Simulation summary

1. amorphous oxide of In and Ga in the atomic ratio 1:2, O atom (bonded to 1 In and 2 Ga; 3.21 Å from the defect) at an O vacancy holding one H (charge -1; as H on metal; the missing O was bonded to 1 In and 2 Ga; nearest metals Ga at 1.6 Å, In at 1.7 Å, Ga at 2.1 Å, Ga at 3.2 Å and Ga at 3.8 Å): r2SCAN (remark: such values missed their lab check; a learned potential made the glass; metals trap two of the electrons, and in HSE06 such forms are almost never as stable as charge +1) quadrupole coupling C_Q of ¹⁷O 4.61 MHz, field-gradient asymmetry η 0.52
2. bare InAs(110) surface with no adsorbates, band of the rock of CH3 bonded to Si (mixed with the antisymmetric Si-C stretch of CH3 bonded to Si; the 3rd highest in wavenumber of 3 such; 2 modes per cell) at the reacting site after the step SiMe3(NMe2) → SiMe3* + NMe2*, supercell cross-section 1.6 nm²: PBEsol (remark: not checked against measurements; the product may have lower forms; rough, from few k-points) infrared intensity (per cell, summed over both in-plane directions) 12 km/mol
3. rock-salt MgO co-substituted with 2 Al at Mg sites and 2 N at O sites in 16 formula units, lowest arrangement found, stress-free, space group Fmmm: PBEsol (remark: not checked against measurements) theoretical band gap 3.53 eV
4. aminated monoclinic HfO2(001) slab with 3.8 NH2 and 3.8 OH per nm², both in bridge sites, O atom (bonded to 2 H, and to Hf of the surface; donating an H bond to O) of intact adsorbed H2O, at a coverage of 0.95/nm²: HSE06 ΔSCF on r²SCAN+rVV10 geometries (remark: its lab check passed, but had no case like this; the surface is metastable, as it has a lower form; at best metastable, as a reacted form is lower) core-level O 1s binding energy (from the vacuum level of the adsorbate-free surface, calibrated to one measured line) 538.64 eV, core-level O 1s binding-energy shift (relative to the substrate's own line) 3.95 eV
5. lone Pt adatom at a step of Rh(100) whose edge runs along a close-packed row: r²SCAN+rVV10 (remark: this method missed its lab check on metal adatoms; the program warned about an electronic state; the slab's magnetism may be an artefact) adsorption energy at the step's foot, from the free atom (negative if bound) -6.145 eV
6. NiO(100) at zero adsorbate coverage, etch step CCl4(g) → CCl3 (on 2 Ni) + Cl (on 1 Ni), where the CCl3 is held only through its Cl, with no bond from its C to the surface (CCl4 breaking its C-Cl bond), 1.38 nm^2 surface supercell: r²SCAN+rVV10 (remark: not checked against measurements; a spin crossing wasn't calculated; no Hubbard U) activation barrier (from the adsorbed state) 0.61 eV, transition-state energy (relative to the separated reactants) -0.24 eV, reverse barrier 0.12 eV, overall barrier (largest rise from any state to a later one) 0.61 eV
7. Si(111):Cl with a single Cl on every topmost Si atom, C atom (in CF2; bonded to 2 F, and to Cl and Si of the surface) of reacted CF2 (turned into CClF2 (with Cl from the slab, on Si)), at a coverage of 0.87/nm²: r²SCAN+rVV10 (remark: other products may be lower) bond length C-F 1.35 Å, bond length C-Cl (to the surface) 1.76 Å, bond length C-Si (to the surface) 1.96 Å, height above the adsorbate-free surface's top heavy atom -0.1 Å
8. 4H-SiC (P63mc), Al on Si's site next to B on C's site, 4H polytype, charge -1, spin 1/2, on the hexagonal site of Si and the quasi-cubic site of C, about Cs symmetry, nucleus: C with 3 Si at 1.85 to 1.86 Å and 1 Al at 1.96 Å, 3.27 Å from the atom with the most spin, mean of 2 alike: PBEsol on HSE06 geometries isotropic ¹³C hyperfine coupling a 7.91 MHz, axial ¹³C hyperfine coupling b (A∥ = a + 2b) 5.00 MHz, net spin on the atom (in its Voronoi cell) 0.046 electrons
9. bare WC(0001), ending in W, ordered monolayer of the carboxylic acid C19H38O2 (R-COOH → RCOO* + ½ H2, R = octadecyl), packing density 3.9 molecules/nm², 2 per supercell: rev-vdW-DF2 (remark: this kind of calculation missed its lab check; such tilts were far too large; a carboxylate has bent over, and binds through its carbon too) mean tilt of the tails from the surface normal 44.5 degrees
10. GaN(0001) with F:Ga(top) = 3:4, reaction Ga(hfac)* + F* + Hhfac(g) → Ga(hfac)2* + HF(g) at a top Ga atom (originally bonded to 3 N and 3 F), 1.40 nm^2 surface supercell: rev-vdW-DF2//r²SCAN+rVV10 (remark: not checked against measurements; a state may be metastable; crowded by its periodic images; the polar slab has an unscreened field) reaction energy of the ligand's uptake 2.45 eV
11. Zn2SnO4 (P4122) with Ta at 1.5×10²¹ cm⁻³ on 12.5% of Sn sites, periodic dopants in charge state q = 0, undoped lattice parameters from r2SCAN, w/o SOC: r2SCAN (remark: the same calculation in HSE06 missed its lab check) rise of the absorption edge (undoped host with as many electrons in rigid bands) 1.375 eV, optical effective mass (undoped host with as many electrons in rigid bands) 0.471 m_e, unscreened plasma energy (undoped host with as many electrons in rigid bands) 2.13 eV
12. Si42C10O64 model of amorphous silicon oxycarbide containing 9 at.% carbon and no hydrogen, reaction Si-C + CH3OH → Si-OCH3 + H-C of one molecule with one Si-C bond, at one 1.95 Å bond picked as typical, with the attacked Si bonded to 2 O and 2 C, and the leaving C to 4 Si at angles of 96°, 103° and 127° to the bond, with the molecule beside it, before it reacts: r²SCAN+rVV10 (remark: the glass is a bond-switching model) Bader charge of the attacked Si 2.98 e, Bader charge of the leaving C -2.61 e, Bader charge of the molecule's O -1.19 e, Bader charge of the transferred H 0.62 e
13. Ru at the Σ = 17 (410)[001] symmetric tilt boundary in face-centered cubic Cu, replacing Cu, 1.26 solute atoms per nm²: r2SCAN shortest Ru-Cu distance 2.62 Å, Bader charge of the Ru solute -0.02 e, expansion normal to the boundary, relative to the clean one -0.02 Å
14. hydrolytic cleavage of the germanium–silicon bond of the SiGe model compound Ge(SiH3)2(OH)-SiH3 by H3O⁺ in aqueous acid, 3 additional explicit water molecules, 1 M etchant, direct pathway without adduct formation: ωB97M-V/C-PCM//B3LYP-D4 (remark: this method missed its lab check; the change with temperature is unreliable; probably too high, as the hydronium must stay beside the bond; ωB97M-V's barriers for Ge and SiGe are far above those from measured etch rates) log10 of the Eyring rate per bond in s⁻¹ (80 °C, 1 mol/L of etchant) -16.6, log10 of the Eyring rate per bond in s⁻¹ (160 °C, 1 mol/L of etchant) -12.9
15. interstitial Sn in amorphous Ru50Zr50, largest-void insertion with ionic relaxation, mean of the per-site values: RPBE on r²SCAN geometries (remark: the same calculation in r2SCAN missed its lab check; a learned potential made the glass; other atoms move most in some hops; single hops understate the barrier to diffusion) barrier of the easiest single hop 1.26 eV
16. HfZrO4 (Pc), lanthanum-vacancy pair (La(Zr)–V(O)), +1 charge state, polar o-phase, Hf and Zr ordered on alternate (001) planes, O site with O–Zr = 2.04–2.16 Å (×2) and O–Hf = 2.13 Å (×1): r2SCAN Bader charge of O (one atom 2.4 Å from the defect's centre) -1.31 e, Bader charge of O (one atom 2.5 Å from the defect's centre) -1.36 e, Bader charge of O (one atom 2.6 Å from the defect's centre) -1.33 e, Bader charge of O (one atom 2.7 Å from the defect's centre) -1.30 e, Bader charge of O (mean over 2 atoms 2.8 Å from the defect's centre) -1.33 e, Bader charge of O (mean over 2 atoms 3.0 Å from the defect's centre) -1.33 e
17. gas-phase silylation reaction InCl3 + Si2Cl6 → In(SiCl3)Cl2 + SiCl4: PW6B95-D3(BJ)//ωB97X-D3(BJ) (remark: not checked against measurements) reaction enthalpy at 298 K -22.5 kJ/mol
18. Zr (P63/mmc), C migration by the interstitial mechanism, at the highest saddle for diffusion within the (001) plane, C next to 6 Zr: r2SCAN (remark: rough, from a coarse k-mesh) relaxation volume 5.1 Å³
19. adsorbate-free Pt (111) facet, Cl atom (bonded to Mo, and to Pt of the surface; Cl-Mo 2.73 Å, Cl-surface Pt 2.34 Å) of intact adsorbed MoO2Cl2, at a coverage of 0.94/nm²: PBEsol ΔSCF on r²SCAN+rVV10 geometries (remark: its lab check passed, but had no case like this; partly dissociated, with a bond stretched by over 18%) core-level Cl 2p3/2 binding energy (from the Fermi level, calibrated to one measured line) 197.56 eV
20. perovskite SrZrO3 with 1 Sr for Zr and 1 O vacancy in 8 formula units, lowest arrangement found, stress-free, space group P1, pseudocubic axes a ≤ b ≤ c, single domain at 0 K and fixed strain: PBEsol (remark: the same calculation in r2SCAN+rVV10 missed its lab check; the cell is polar, so this may be a frozen ferroelectric's response) mean static permittivity 34.3, static permittivity along a 32.5, static permittivity along b 36.9, static permittivity along c 33.6
21. (101)-oriented alpha-cristobalite SiO2 with a silanol number of 4.9 OH/nm2 (all single silanols), reaction O-Si(SiCl3)Cl2* + iPrOH → O-Si(SiCl3)Cl(OiPr)* + HCl (co-reactant's ligand exchange; following O-H* + Si2Cl6 → O-Si(SiCl3)Cl2* + HCl; the grafted Si is bonded to one O of the surface; SiCl3 = trichlorosilyl), slab area 1.63 nm² per cell: transition-state theory on RPBE//r²SCAN+rVV10 (remark: r2SCAN+rVV10 missed its lab check on barriers; a higher saddle may lie on the way) log10 of the rate of crossing the barrier in s⁻¹ (from the gas at 1 Torr, per free site, 100 °C) -10.7, log10 of the rate of crossing the barrier in s⁻¹ (from the gas at 1 Torr, per free site, 200 °C) -8.6, log10 of the rate of crossing the barrier in s⁻¹ (from the gas at 1 Torr, per free site, 300 °C) -7.3, log10 of the rate of crossing the barrier in s⁻¹ (from the gas at 1 Torr, per free site, 400 °C) -6.3
22. cubic TiC (Fm-3m), nitrogen diffusing interstitially, at the energy minimum N displaces one C atom and sits on its lattice site: r²SCAN+rVV10 on rescaled r²SCAN geometries (remark: not checked against measurements; the lowest interstitial has a host atom off its site, which may take a high barrier to reach; in the undisturbed crystal it would dissolve less, bind to vacancies much more strongly and perhaps move faster) migration barrier for diffusion in three dimensions (without zero-point energy) 3.04 eV, migration barrier for diffusion in three dimensions (with zero-point energy from r2SCAN) 3.03 eV
23. amorphous oxide of In and Zn in the atomic ratio 2:1, In atom (bonded to 5 O; 2.43 Å from the defect) at an O vacancy (charge +2; the missing O was bonded to 4 In and 1 Zn; nearest metals Zn at 2.3 Å, In at 2.4 Å, In at 2.4 Å, In at 2.5 Å and In at 2.8 Å): r2SCAN (remark: not checked against measurements; a learned potential made the glass; includes a lasting rearrangement of the glass; without the cell's charged background, about 0.2 eV higher per unit of positive charge; with the core hole its sign may differ) initial-state In 1s binding-energy shift (relative to its element's mean in the defect-free film) 0.38 eV, initial-state In 1s binding-energy shift (relative to the same atom without the defect) -0.04 eV
24. Rh at the coincidence interface of Cu(111) with N-terminated TiN(111), one solute atom per 0.66 nm², matched at 4:3 surface cells, rotated by 30°, TiN strained by -2.4% and -2.4%: RPBE (remark: the same calculation in r2SCAN missed its lab check; an idealized interface, with no sites tried inside the TiN) Rice-Wang change in the work of separation per solute atom (negative if embrittling) (solute on the TiN fracture surface) 1.00 eV
25. amorphous 2:3:1 indium-gallium-zinc oxide, O atom (bonded to 1 In, 2 Ga and 1 Zn; 3.85 Å from the defect) at interstitial H (charge +1; as a hydroxyl; nearest metals Ga at 2.4 Å, Ga at 2.6 Å, In at 2.7 Å, Ga at 2.8 Å and Ga at 3.0 Å): HSE06 on r²SCAN geometries (remark: such values missed their lab check; a learned potential made the glass; the sign means little, as η is near 1) quadrupole coupling C_Q of ¹⁷O -2.28 MHz
26. clean rutile SnO2(110), ordered monolayer of the alcohol C18H38O (R-OH → RO* + H*, R = octadecyl, H* on a surface anion), packing density 2.33 molecules/nm², 1 per supercell: BEEF-vdW on rev-vdW-DF2 geometries (remark: not checked against measurements; sensitive to the slab's thickness) reaction energy per molecule (from the uncoated surface and the gas, negative if favourable) -2.62 eV
27. 6-coordinate surface site on α-AlF3(01-12), top Al atom (originally bonded to 6 F) carrying 2 NH2 (the surface has 2 F fewer), 1.92 nm^2 surface supercell: r²SCAN+rVV10 Bader charge of the Al atom 2.59 e, total Bader charge of the ligands -1.54 e, outward displacement of the Al atom -0.19 Å, length of the Al atom's shortest bond to the surface 1.77 Å, number of the Al atom's remaining bonds to the surface 3
28. monoclinic ZrO2 (P21/c), C on O's site next to Sr on Zr's site, charge -1, spin 1/2, on the O site with 3 Zr at a mean 2.09 Å, about C1 symmetry, nucleus: Sr with 6 O at 2.29 to 2.50 Å, part of the defect, 2.9 Å from the atom with the most spin: r²SCAN on HSE06 geometries (remark: the isotropic part lacks core polarization) isotropic ⁸⁷Sr hyperfine coupling a 2.53 MHz, axial ⁸⁷Sr hyperfine coupling b (A∥ = a + 2b) -0.30 MHz
29. Sb_6 cluster adsorbed on Ir(111), putative global minimum, unreacted with the surface: RPBE (remark: the same calculation in r2SCAN+rVV10 missed its lab check; a larger cell may hold a lower, longer shape) binding energy per atom against isolated adatoms (positive if bound) -0.27 eV, energy to detach one atom as an isolated adatom -0.73 eV, binding energy per atom against free atoms (positive if bound) 3.71 eV, energy to split into adsorbed clusters of 4 and 2 atoms -0.97 eV, energy to split into adsorbed clusters of 3 and 3 atoms -1.10 eV
30. aqueous conversion of [Zr(H3SiO4)(OH)2(H2O)3]⁺ (distorted octahedral, singlet, ligand bound by 1 O, protonated at O ×3) to [Zr(H3SiO4)(OH)2(H2O)4]⁺ (pentagonal bipyramidal, singlet, ligand bound by 1 O, protonated at O ×3), balanced by liquid water; ligand, in any protonation state: silicate: ωB97M-V/SMD//B3LYP-D4 with no outer waters (remark: not checked against measurements) standard Gibbs energy change at 25 °C 35.2 kJ/mol
31. adsorbed Ni atom on suspended monolayer GeS with the puckered, black-phosphorus-like structure: HSE06 (remark: the same atoms are lower as another defect; a hybrid suits the metal reservoir poorly; not checked against measurements) formation energy when neutral (from fcc Ni) 1.08 eV
32. O interstitial at the (110) twin boundary in MnP-type NiSi, most stable interstitial site that displaces no host atom, one solute atom per 0.68 nm²: r2SCAN (remark: not checked against measurements) segregation energy from its most stable form, which pushes one Ni off its site into an interstice, in bulk NiSi (negative if bound) -0.68 eV